DFT (r2SCAN) predicts that ZrPd2P2 [I4/mmm, #139] has a density of 7.89 g/cc, an energy relative to the most stable decomposition products of 237 meV atom⁻¹, an E_coh per atom of 4.82 eV atom⁻¹ and a density of states at the Fermi energy of 0.42 per eV per atom.

r²SCAN+rVV10 gives MgAl2Se2S2 [R-3m, #166] a density of 3.18 g/cc, an energy relative to the most stable decomposition products of 2 meV atom⁻¹ and an E_coh per atom of 4.26 eV atom⁻¹.

DFT (r2SCAN) predicts that chalcopyrite BeSiAs2 [I-42d, #122] has a density of 4.10 g/cc, an energy relative to the most stable decomposition products of -118 meV atom⁻¹ and an E_coh per atom of 3.85 eV atom⁻¹.

DFT (r2SCAN) gives AgCuHgSiS4 [I-4, #82] a density of 5.30 g/cc, an energy relative to the most stable decomposition products of 7 meV atom⁻¹ and an E_coh per atom of 3.42 eV atom⁻¹.

r²SCAN+U predicts that AgCoPO4 [P-1, #2] has a density of 5.30 g/cc and an energy relative to the most stable decomposition products of -7 meV atom⁻¹.

r²SCAN+rVV10 gives alpha-Sb2Te3 a density of 6.33 g/cc, an energy relative to the most stable decomposition products of -36 meV atom⁻¹ and an E_coh per atom of 2.75 eV atom⁻¹. When it is measured, the density is 6.57 g/cm³ and the cohesive energy is 2.53 eV per atom (heats of formation).

DFT (r2SCAN) gives Hf4Al5 [I4/mmm] a density of 8.53 g/cc, an energy relative to the most stable decomposition products of 99 meV atom⁻¹, an E_coh per atom of 5.25 eV atom⁻¹ and a density of states at the Fermi energy of 0.57 per eV per atom.

DFT (r2SCAN) gives La2SnO [Cmcm, #63] a density of 6.18 g/cc, an energy relative to the most stable decomposition products of 16 meV atom⁻¹, an E_coh per atom of 5.56 eV atom⁻¹ and a density of states at the Fermi energy of 0.09 per eV per atom.